crystal; theory; remark; result
Hf3Rh5 on Ge(110); r2SCAN with HSE06 band edges; this method failed its lab check; "n-SBH 0.47 eV; p-SBH 0.18 eV"
PtGa2/InAlAs2 (110) Schottky contact; r2SCAN with HSE06 band edges; "this method failed a lab check: a barrier's change between two contacts on one III–V crystal; this method failed a lab check: a barrier's change between two nitrides or other such compounds on Si or Ge"; "n-SBH 0.59 eV; p-SBH 0.77 eV"
monolayer MoSi2N4 on Cu(110); r2SCAN+rVV10 with HSE06 band edges; this method failed a lab check: a barrier's change between two contacts, against spectra; "n-SBH 0.024 eV; p-SBH 2.353 eV"
Y(0001) on Sc2O3(110) (bixbyite structure); r2SCAN+rVV10 with HSE06 band edges; -; n-SBH 1.02 eV